Computed values

Formula  Space group  System  Method  Workfunction [eV]
Ni$_2$Cu$_3$  Immm, orthorhombic  (0 0 1) surface, 6.3 Å thick film  DFT-PBEsol  4.12
In$_4$Te$_3$  R-3m, rhombohedral  (10-11) surface, 7.4 Å thick film  DFT (LDA)  4.28
Ca$_3$Ag$_3$P$_2$As  P-62m, hexagonal  (10-10) surface, 6.0 Å thick film  DFT-PBEsol  2.80
TaMo$_4$  -  (0001) thin film, ~14 Å slab cut parallel to {111} of the cubic parent structure, with Re occupying the outermost Mo sites  DFT-PBE  4.52